compound, space group, theory, result
MnNi3Pt4, Pmma, r2SCAN, magnetisation μ_0M 0.85 T; spin polarization at the Fermi level -46 %
trigonal BaYPuO6, P-31c, r2SCAN, magnetisation μ_0M 0.074 T
tetragonal Rb2NiBr4Cl2, I4/mmm, r²SCAN+U+rVV10, magnetisation μ_0M 0.014 T; spin polarization at the Fermi level 49 %
monoclinic Ce4N2S3, C2/m, r2SCAN, magnetisation μ_0M 0.21 T; spin polarization at the Fermi level 84 %
rhombohedral La2Mn2Fe15, R-3m, r2SCAN, magnetisation μ_0M 1.89 T; spin polarization at the Fermi level -58 %
rhombohedral CsCo2PuCl8, R32, r²SCAN+U+rVV10, magnetisation μ_0M 0.035 T
Pd12Au3Bi, P4/mmm, r2SCAN, magnetisation μ_0M 0.050 T; spin polarization at the Fermi level -16 %
orthorhombic Sr3Rh2, Cmmm, r2SCAN, magnetisation μ_0M 0.043 T; spin polarization at the Fermi level 0.0 %
monoclinic Ti6Ni5Zn, C2/m, r2SCAN, magnetisation μ_0M 0.23 T; spin polarization at the Fermi level 29 %
monoclinic Li4MgNi3O8, P2/c, r²SCAN+U, magnetisation μ_0M 0.17 T
rhombohedral K3Ce3SnSe8, R-3m, r²SCAN+rVV10, magnetisation μ_0M 0.062 T; spin polarization at the Fermi level 89 %
tetragonal ZrCo2Ni4, I4/mmm, r2SCAN, magnetisation μ_0M 0.65 T; spin polarization at the Fermi level -54 %
tetragonal MgCo8, I4/mmm, r2SCAN, magnetisation μ_0M 1.59 T; spin polarization at the Fermi level -62 %
cubic CrMnRhGe, F-43m, r2SCAN, magnetisation μ_0M 0.33 T; spin polarization at the Fermi level -48 %
SrEu2V2O8, R-3m, r2SCAN, magnetisation μ_0M 0.91 T
Mn2Rh3Sb, P-3m1, r2SCAN, magnetisation μ_0M 1.30 T; spin polarization at the Fermi level 95 %
Fe3Pt12Cu, P4/mmm, r2SCAN, magnetisation μ_0M 0.71 T; spin polarization at the Fermi level -7 %
EuPdSbO6, P-31c, r2SCAN, magnetisation μ_0M 0.59 T
tetragonal MgCoZn2, I4/mmm, r2SCAN, magnetisation μ_0M 0.23 T; spin polarization at the Fermi level -16 %
tetragonal ThCo2Ge2, I4/mmm, r2SCAN, magnetisation μ_0M 0.25 T; spin polarization at the Fermi level -7 %
orthorhombic NbNi5Pt6, Cmmm, r2SCAN, magnetisation μ_0M 0.33 T; spin polarization at the Fermi level -56 %
trigonal CsKP, P-3m1, r²SCAN+rVV10, magnetisation μ_0M 0.005 T; spin polarization at the Fermi level -73 %
rhombohedral Cs4LaU3Se8, R-3m, r²SCAN+rVV10, magnetisation μ_0M 0.19 T; spin polarization at the Fermi level 100 %
monoclinic CrCl2F4, C2/m, r²SCAN+rVV10, magnetisation μ_0M 0.27 T; spin polarization at the Fermi level 85 %